First-principles data

| compound | case | theory | remark | result |
|---|---|---|---|---|
| amorphous InGaZnO4 with a low mass density of 5.53 g cm⁻³ | Ga atom (bonded to 4 O; 3.26 Å from the defect) at interstitial H (charge -1; as a hydroxyl; nearest metals Zn at 2.4 Å, Zn at 2.5 Å, Zn at 2.7 Å, In at 3.2 Å and Ga at 3.3 Å) | r2SCAN | such values missed their lab check; a learned potential made the glass; it may ionize in a larger cell; metals trap two of the electrons, and in HSE06 such forms are almost never as stable as charge +1; includes a lasting rearrangement of the glass | C_Q(⁷¹Ga) -18.4 MHz; EFG asymmetry parameter η 0.61 |
| amorphous Ga2O3 | Ga atom (bonded to 4 O; 2.86 Å from the defect) at an O vacancy holding one H (charge -1; as H on metal; the missing O was bonded to 3 Ga; nearest metals Ga at 1.7 Å, Ga at 1.9 Å, Ga at 2.2 Å, Ga at 2.7 Å and Ga at 3.2 Å) | HSE06 on r2SCAN geometries | such values missed their lab check; a learned potential made the glass; metals trap two of the electrons, and in HSE06 such forms are almost never as stable as charge +1 | C_Q(⁷¹Ga) 27.7 MHz |